Simulation summary

Crystal, System, Method, Remark, Reaction energy of the ligand's uptake [eV]
β-ZrF4(100), "reaction Zr(hfac)3* + F* + Hhfac(g) → Zr(hfac)4* + HF(g) at a top Zr atom (originally bonded to 6 F), 1.54 nm² cell", rev-vdW-DF2//r2SCAN+rVV10, not checked against measurements; a state may be metastable; crowded by its periodic images, 0.60
glassy AlOF, "reaction Al(hfac)* + F* + Hhfac(g) → Al(hfac)2* + HF(g) at a top Al atom (originally bonded to 4 F and 2 O), in a rebuilt form of the surface, 1.39 nm² cell", ωB97M-V//r2SCAN+rVV10, not checked against measurements; a state may be metastable; one site of one small amorphous model, 0.50
SnF4(001), "reaction Sn* + F* + HNMe2(g) → Sn(NMe2)* + HF(g) at a top Sn atom (originally bonded to 6 F), 1.65 nm² cell", rev-vdW-DF2//r2SCAN+rVV10, not checked against measurements, -0.07
InF3(01-12), "reaction In* + TMEDA(g) → In(TMEDA)* (TMEDA = tetramethylethylenediamine) at a top In atom (originally bonded to 6 F), 1.17 nm² cell", rev-vdW-DF2//r2SCAN+rVV10, not checked against measurements, -2.07
amorphous HfF4, "reaction HfI3* + F* + SiI4(g) → HfI4* + SiFI3(g) at a top Hf atom (originally bonded to 6 F), 1.39 nm² cell", rev-vdW-DF2//r2SCAN+rVV10, not checked against measurements; a state may be metastable; one site of one small amorphous model, 0.51
MnCl2(10-14), "reaction Mn(PMe3)* + PMe3(g) → Mn(PMe3)2* at a top Mn atom (originally bonded to 5 Cl), 1.58 nm² cell", RPBE//r2SCAN+rVV10, not checked against measurements; a state may be metastable, 0.28
α-AlF3(01-12) with one extra AlF3 formula unit, "reaction Al(CH3)* + F* + CH4(g) → Al(CH3)2* + HF(g) at the added Al atom (originally bonded to 5 F), 1.92 nm² cell", HSE06-D3(BJ)//r2SCAN+rVV10, not checked against measurements, 2.25
clean amorphous Al2O3 surface, "reaction Al(Me2amd)* + H(Me2amd)(g) → Al(Me2amd)2* + H* (on O) (Me2amd = N,N'-dimethylacetamidinate) at a top Al atom (originally bonded to 3 O), 1.11 nm² cell", ωB97M-V//r2SCAN+rVV10, not checked against measurements; a state may be metastable; crowded by its periodic images; one patch of a glass that a learned potential made, -1.45
ZnF2(110), "reaction Zn(hfac)* + F* + Hhfac(g) → Zn(hfac)2* + HF(g) at a top Zn atom (originally bonded to 5 F), 1.65 nm² cell", rev-vdW-DF2//r2SCAN+rVV10, not checked against measurements; a state may be metastable, 0.77
NiCl2(10-14), "reaction Ni* + Cl* + H2O(g) → Ni(OH)* + HCl(g) at a top Ni atom (originally bonded to 5 Cl), 1.44 nm² cell", r2SCAN+rVV10, not checked against measurements, 0.31
fluorinated β-Ga2O3(010) with 11.6 F/nm², "reaction Ga* + F* + CH3COOH(g) → Ga(CH3COO)* + HF(g) at a top Ga atom (originally bonded to 3 F and 2 O), 1.37 nm² cell", HSE06-D3(BJ)//r2SCAN+rVV10, "not checked against measurements; the surface is metastable, as it has a lower form", -1.16
fluorinated (10-10) facet of wurtzite-phase ZnO carrying 11.9 F per square nanometre, "reaction Zn* + F* + HBr(g) → ZnBr* + HF(g) at a top Zn atom (originally bonded to 4 F and 1 O), 1.34 nm² cell", rev-vdW-DF2//r2SCAN+rVV10, "not checked against measurements; the surface is metastable, as it has a lower form", -0.72
CuCl2(001), "reaction Cu* + NH3(g) → Cu(NH3)* at a top Cu atom (originally bonded to 4 Cl), 1.67 nm² cell", rev-vdW-DF2//r2SCAN+rVV10, not checked against measurements; a lower magnetic state may exist; its electronic state is in doubt, -0.17
"fluorinated monoclinic ZrO2(-111), with 18.0 F per nm²", "reaction ZrCl2* + F* + SiCl4(g) → ZrCl3* + SiFCl3(g) at a top Zr atom (originally bonded to already come out onto the surface, 6.4 Å from its site, and has 6 F), in a rebuilt form of the surface, 1.33 nm² cell", RPBE//r2SCAN+rVV10, "not checked against measurements; the surface has many rebuilt forms, and lower ones may exist; the surface is metastable, as it has a lower form", -0.09
CdF2(111), "reaction Cd* + F* + CH3COOH(g) → Cd(CH3COO)* + HF(g) at a top Cd atom (originally bonded to 7 F), 1.50 nm² cell", HSE06-D3(BJ)//r2SCAN+rVV10, not checked against measurements, -0.35
"fluorinated bixbyite In2O3(111), with 3.4 F per nm²", "reaction In* + NH3(g) → In(NH3)* at a top In atom (originally bonded to 3 O and 3 F), 1.78 nm² cell", rev-vdW-DF2//r2SCAN+rVV10, not checked against measurements; a state may be metastable, -0.71